r2SCAN meta-GGA predicts that the (211) facet of Hf4N in Pm-3m, no. 221 has a surface energy of 2.2 J/m². r2SCAN+rVV10 predicts that the (102) facet of ordered Mg0.25Cd0.25Zn0.5Te in I-42m, no. 121 has a surface energy of 0.4 J/m². r2SCAN meta-GGA predicts that the (10-10) facet of Ti3N in R-3c, no. 167 has a surface energy of 2.5 J/m². r2SCAN+rVV10 gives the (121) facet of SrWN3 in P2_1/c, no. 14 a surface energy of 1.2 J/m². r2SCAN meta-GGA gives the (20-1) facet of CuIn2Se3I in Cm, no. 8 (remark: may be polar) a surface energy of 0.3 J/m². r2SCAN meta-GGA predicts that the (021) facet of CaBe2Te3 in Cc, no. 9 has a surface energy of 0.3 J/m². r2SCAN+rVV10 gives the (101) surface of Tl2Cu2SnTe4 in Ibam a surface energy of 0.3 J/m². r2SCAN meta-GGA predicts that the (110) facet of Hf (hafnium) in Im-3m, no. 229 (remark: perhaps lowered by a distortion) has a surface energy of 1.8 J/m². r2SCAN meta-GGA predicts that the (10-11) facet of MgAuIn in P-62m, no. 189 has a surface energy of 0.7 J/m². r2SCAN+U gives the (001) facet of NiSnF4 in P-1, no. 2 a surface energy of 0.2 J/m². r2SCAN meta-GGA gives the (11-20) facet of Ba3As2P in P-62m, no. 189 a surface energy of 0.6 J/m². r2SCAN meta-GGA predicts that the (11-21) surface of Sr2ZnSbP in P-6m2 has a surface energy of 0.2 J/m². r2SCAN+rVV10 predicts that the (010) facet of Cd2ZnS3 in Imm2, no. 44 has a surface energy of 0.6 J/m². r2SCAN meta-GGA predicts that the (010) facet of Li4Ti2O5 in Cmmm, no. 65 has a surface energy of 0.8 J/m². r2SCAN meta-GGA predicts that the (100) surface of Ag2SiS3 in P21/c (remark: perhaps lowered by a distortion) has a surface energy of 0.3 J/m². r2SCAN meta-GGA predicts that the (100) facet of MoOF3 (molybdenum oxytrifluoride) in P2_1/c, no. 14 has a surface energy of 0.0 J/m².